Simulation summary

r2SCAN with HSE06 band edges predicts that Mn_{i} in ordered Hf0.5Zr0.5O2 [P-1, no. 2] (alloy with ordered site occupancies) (remark: a lower state may be missing) has a most positive stable charge state of 4 e.